Cmc21 Mg2PN3(100) on P42/mnm MgF2(101) by r2SCAN+rVV10 with HSE06 band edges -> VBO (Mg2PN3 − MgF2) 4.65 eV, CBO (Mg2PN3 − MgF2) 0.172 eV
rhombohedral KYS2(10-14)/hexagonal MoSe2(0001) stack by r2SCAN+rVV10 -> interfacial work of separation 0.328 J/m^2, closest atomic contact across the interface 3.45 Å, interfacial dipole shift -0.242 eV